DFT results

| crystal | case | method | remark | result |
|---|---|---|---|---|
| an isolated pair of neutral B and Sn atoms | lowest electronic state found, relative to the separate atoms | scalar-relativistic MP2 | not checked against measurements | interaction energy (1.5 Å apart) 3.731 eV; interaction energy (1.6 Å apart) 1.397 eV; interaction energy (1.8 Å apart) -1.194 eV; interaction energy (2 Å apart) -2.343 eV |
| gallium(III) nitride (GaN) | N-on-Ga antisite defect (N(Ga)), spin-polarized, total moment 1 μB at charge state -1 and 2 μB at charge state -2 | HSE06 + one-dimensional multiphonon theory | the spin is unsure; such values missed their lab check badly, and real capture can be far faster | direct multiphonon capture cross-section at 300 K (electron capture at charge -1) 1e-18 cm²; direct multiphonon capture cross-section at 150 K (electron capture at charge -1) 3.4e-19 cm²; direct multiphonon capture cross-section at 450 K (electron capture at charge -1) 1.7e-18 cm²; direct multiphonon capture coefficient at 300 K (electron capture at charge -1) 2.7e-11 cm³/s; activation energy of the capture cross-section near 300 K (electron capture at charge -1) 0.04 eV |
| amorphous HfO2 with 6.7 OH per nm² | surface O atom (bonded to Hf, and to Mo of the adsorbate; 0.8 Å below the adsorbate-free surface's top heavy atom) beside intact adsorbed MoF6, coverage 0.84 per nm² | r2SCAN+rVV10 | one small patch, and a learned potential made the glass; partly dissociated, with a bond stretched by over 18%; a bond of the surface opens | bond length O-Hf 2.30 Å; bond length O-Mo (to the adsorbate) 1.73 Å |
| InGaZnO4 (R3m) with Ta on 25% of the Ga sites (3.1×10²¹ cm⁻³) | crystal with Ga and Zn in separate layers, periodic array of neutral dopants, at the undoped r2SCAN lattice, no spin-orbit coupling | TASK on r2SCAN geometries | not checked against measurements | Fermi level above the conduction band edge (undoped host with as many electrons in jellium) 1.933 eV |